First-principles data

compound & symmetry & case & theory & result \\
\hline
Hf$_{2}$Nb$_{2}$C$_{3}$ & R-3m, #166 & - & DFT (r2SCAN) & phonon-limited resistivity along the most conductive direction at room temperature 18.96 μΩ cm; ratio of the largest to the smallest principal resistivity 1.18; phonon contribution to the resistivity at 77 K (Ziman formula, r2SCAN meta-GGA) 1.79 μΩ cm; temperature coefficient of resistivity (TCR) due to electron-phonon scattering at room temperature, calculated with r2SCAN 0.465 % per K; τ$_{Drude}$ (300 K, r2SCAN) 15.7 fs; r2SCAN plasma frequency 3.94 eV \\
Sc$_{3}$Se$_{2}$S$_{2}$ & C2/m, #12 & - & DFT (r2SCAN) & phonon-limited resistivity along the most conductive direction at room temperature 25.59 μΩ cm \\
epsilon-titanium(II) oxide & - & - & DFT-PBEsol & phonon-limited resistivity along the most conductive direction at room temperature 23.66 μΩ cm; ratio of the largest to the smallest principal resistivity 1.00; resistivity due to phonon scattering at 77 K, calculated with Ziman's formula 1.47 μΩ cm; temperature coefficient of the phonon-limited resistivity at room temperature 0.459 % per K; electron mean free time in the Drude model at room temperature 48.8 fs; ħω_p (PBEsol) 2.06 eV \\
Nb2AlC MAX phase & P63/mmc & - & DFT (r2SCAN) & phonon-limited resistivity along the most conductive direction at room temperature 11.89 μΩ cm \\
La$_{2}$Rh$_{2}$Ge & C2/c, #15 & - & DFT-PBEsol & phonon-limited resistivity along the most conductive direction at room temperature 108.44 μΩ cm; ratio of the largest to the smallest principal resistivity 1.65; resistivity due to phonon scattering at 77 K, calculated with Ziman's formula 30.43 μΩ cm; temperature coefficient of the phonon-limited resistivity at room temperature 0.343 % per K; electron mean free time in the Drude model at room temperature 4.8 fs; ħω_p (PBEsol) 2.69 eV \\
NbRhP & Pnma, #62 & - & DFT-PBEsol & phonon-limited resistivity along the most conductive direction at room temperature 123.10 μΩ cm; ratio of the largest to the smallest principal resistivity 1.29; resistivity due to phonon scattering at 77 K, calculated with Ziman's formula 26.28 μΩ cm; temperature coefficient of the phonon-limited resistivity at room temperature 0.357 % per K; electron mean free time in the Drude model at room temperature 3.9 fs; ħω_p (PBEsol) 2.95 eV \\
Fe6Ga2B & Fm-3m & - & DFT-PBEsol & phonon-limited resistivity along the most conductive direction at room temperature 37.82 μΩ cm \\
Tb$_{3}$Cu$_{4}$Sn$_{2}$Ge$_{2}$ & Immm, #71 & - & DFT (r2SCAN) & phonon-limited resistivity along the most conductive direction at room temperature 12.26 μΩ cm \\
Mo2Ga2C & P63/mmc & - & DFT (r2SCAN) & phonon-limited resistivity along the most conductive direction at room temperature 19.38 μΩ cm \\
Mo$_{2}$As$_{3}$ & C2/m, #12 & - & DFT (r2SCAN) & phonon-limited resistivity along the most conductive direction at room temperature 82.94 μΩ cm \\
Li$_{2}$BaMg$_{2}$Ge$_{2}$ & R-3m, #166 & - & DFT-PBEsol & phonon-limited resistivity along the most conductive direction at room temperature 68.62 μΩ cm; ratio of the largest to the smallest principal resistivity 1.06; resistivity due to phonon scattering at 77 K, calculated with Ziman's formula 12.15 μΩ cm; temperature coefficient of the phonon-limited resistivity at room temperature 0.363 % per K; electron mean free time in the Drude model at room temperature 27.6 fs; ħω_p (PBEsol) 1.59 eV \\
Hf$_{2}$GaSi & P2$_{1}$/m, #11 & - & DFT (r2SCAN) & phonon-limited resistivity along the most conductive direction at room temperature 11.38 μΩ cm \\
Ti$_{4}$C$_{3}$N & R-3m, #166 & - & DFT-PBEsol & phonon-limited resistivity along the most conductive direction at room temperature 11.94 μΩ cm; ratio of the largest to the smallest principal resistivity 1.48; resistivity due to phonon scattering at 77 K, calculated with Ziman's formula 0.53 μΩ cm; temperature coefficient of the phonon-limited resistivity at room temperature 0.529 % per K; electron mean free time in the Drude model at room temperature 18.4 fs; ħω_p (PBEsol) 4.45 eV \\
Fe$_{3}$Ni$_{12}$Zn & Im-3m, #229 & - & DFT-PBEsol & phonon-limited resistivity along the most conductive direction at room temperature 2.65 μΩ cm; average current spin polarisation with electron–phonon scattering alone 90 %; magnitude of the mean phonon-limited current spin polarization 90 %; maximum current spin polarization in any direction (electron–phonon scattering only) 90 % \\
inverse perovskite Sc$_{3}$InN & - & - & DFT-PBEsol & phonon-limited resistivity along the most conductive direction at room temperature 19.49 μΩ cm; ratio of the largest to the smallest principal resistivity 1.00; resistivity due to phonon scattering at 77 K, calculated with Ziman's formula 1.46 μΩ cm; temperature coefficient of the phonon-limited resistivity at room temperature 0.426 % per K; electron mean free time in the Drude model at room temperature 28.5 fs; ħω_p (PBEsol) 2.97 eV \\
TbPdSb$_{2}$ & P4/nmm, #129 & - & DFT (r2SCAN) & phonon-limited resistivity along the most conductive direction at room temperature 33.20 μΩ cm \\
ScNi$_{4}$P$_{2}$ & P4$_{2}$/mnm, #136 & - & DFT (r2SCAN) & phonon-limited resistivity along the most conductive direction at room temperature 32.91 μΩ cm \\
Ru2Al3 & I4/mmm & - & DFT-PBEsol & phonon-limited resistivity along the most conductive direction at room temperature 6.81 μΩ cm; ratio of the largest to the smallest principal resistivity 3.25; resistivity due to phonon scattering at 77 K, calculated with Ziman's formula 1.01 μΩ cm; temperature coefficient of the phonon-limited resistivity at room temperature 0.394 % per K; electron mean free time in the Drude model at room temperature 29.7 fs; ħω_p (PBEsol) 4.32 eV \\
Nb13Pd3 & Amm2 & - & DFT (r2SCAN) & phonon-limited resistivity along the most conductive direction at room temperature 37.95 μΩ cm \\
Cu$_{5}$GeP & P4/mmm, #123 & - & DFT (r2SCAN) & phonon-limited resistivity along the most conductive direction at room temperature 9.21 μΩ cm \\
BaCuSi & P6$_{3}$/mmc, #194 & spin-orbit: if heavy & DFT (r2SCAN) & phonon-limited resistivity along the most conductive direction at room temperature 20.81 μΩ cm; ratio of the largest to the smallest principal resistivity 5.21; phonon contribution to the resistivity at 77 K from Ziman's formula with the r2SCAN functional and any spin-orbit coupling (SOC) correction 4.50 μΩ cm; r2SCAN phonon-limited temperature coefficient of resistivity α at room temperature with any correction for spin-orbit coupling 0.364 % per K; Drude momentum relaxation time of electrons at room temperature in r2SCAN, with any spin-orbit coupling correction included 8.4 fs; Drude plasma frequency from r2SCAN, SOC-corrected where applicable 4.52 eV \\
ScNb2B6 & P6/mmm & - & DFT (r2SCAN) & phonon-limited resistivity along the most conductive direction at room temperature 7.51 μΩ cm \\
ZnIn5S8 & F-43m & - & DFT-PBEsol & phonon-limited resistivity along the most conductive direction at room temperature 65.57 μΩ cm; ratio of the largest to the smallest principal resistivity 1.00; resistivity due to phonon scattering at 77 K, calculated with Ziman's formula 10.42 μΩ cm; temperature coefficient of the phonon-limited resistivity at room temperature 0.369 % per K; electron mean free time in the Drude model at room temperature 8.6 fs; ħω_p (PBEsol) 2.95 eV \\
ordered Ti$_{2}$Ga$_{2.5}$Al$_{0.5}$ & P4/m, #83 & spin-orbit: if heavy & DFT (r2SCAN) & phonon-limited resistivity along the most conductive direction at room temperature 22.70 μΩ cm; ratio of the largest to the smallest principal resistivity 1.79; phonon contribution to the resistivity at 77 K from Ziman's formula with the r2SCAN functional and any spin-orbit coupling (SOC) correction 2.97 μΩ cm; r2SCAN phonon-limited temperature coefficient of resistivity α at room temperature with any correction for spin-orbit coupling 0.385 % per K; Drude momentum relaxation time of electrons at room temperature in r2SCAN, with any spin-orbit coupling correction included 13.5 fs; Drude plasma frequency from r2SCAN, SOC-corrected where applicable 3.69 eV \\
SrCu2 & P6/mmm & spin-orbit: if heavy & DFT (r2SCAN) & phonon-limited resistivity along the most conductive direction at room temperature 6.48 μΩ cm; ratio of the largest to the smallest principal resistivity 1.92; phonon contribution to the resistivity at 77 K from Ziman's formula with the r2SCAN functional and any spin-orbit coupling (SOC) correction 1.45 μΩ cm; r2SCAN phonon-limited temperature coefficient of resistivity α at room temperature with any correction for spin-orbit coupling 0.350 % per K; Drude momentum relaxation time of electrons at room temperature in r2SCAN, with any spin-orbit coupling correction included 23.0 fs; Drude plasma frequency from r2SCAN, SOC-corrected where applicable 5.25 eV \\
Sc$_{2}$N & R-3m, #166 & - & DFT (r2SCAN) & phonon-limited resistivity along the most conductive direction at room temperature 24.07 μΩ cm \\
Y6P5 & C2/m & - & DFT (r2SCAN) & phonon-limited resistivity along the most conductive direction at room temperature 21.12 μΩ cm \\
Cs$_{2}$PdAg$_{2}$ & Immm, #71 & - & DFT (r2SCAN) & phonon-limited resistivity along the most conductive direction at room temperature 23.92 μΩ cm; ratio of the largest to the smallest principal resistivity 7.72; phonon contribution to the resistivity at 77 K (Ziman formula, r2SCAN meta-GGA) 8.54 μΩ cm; temperature coefficient of resistivity (TCR) due to electron-phonon scattering at room temperature, calculated with r2SCAN 0.339 % per K; τ$_{Drude}$ (300 K, r2SCAN) 18.0 fs; r2SCAN plasma frequency 2.70 eV \\
Y$_{3}$C & Immm, #71 & - & DFT (r2SCAN) & phonon-limited resistivity along the most conductive direction at room temperature 53.74 μΩ cm \\
Lu$_{2}$CoGe$_{6}$ & C2/m, #12 & - & DFT-PBEsol & phonon-limited resistivity along the most conductive direction at room temperature 43.14 μΩ cm; ratio of the largest to the smallest principal resistivity 1.87; resistivity due to phonon scattering at 77 K, calculated with Ziman's formula 9.19 μΩ cm; temperature coefficient of the phonon-limited resistivity at room temperature 0.362 % per K; electron mean free time in the Drude model at room temperature 11.3 fs; ħω_p (PBEsol) 2.74 eV \\
Ti5CN4 & R-3m & - & DFT-PBEsol & phonon-limited resistivity along the most conductive direction at room temperature 15.86 μΩ cm; ratio of the largest to the smallest principal resistivity 1.03; resistivity due to phonon scattering at 77 K, calculated with Ziman's formula 0.90 μΩ cm; temperature coefficient of the phonon-limited resistivity at room temperature 0.463 % per K; electron mean free time in the Drude model at room temperature 7.0 fs; ħω_p (PBEsol) 6.58 eV \\
Ti$_{5}$Al$_{2}$C$_{3}$ & R-3m, #166 & - & DFT (r2SCAN) & phonon-limited resistivity along the most conductive direction at room temperature 11.27 μΩ cm \\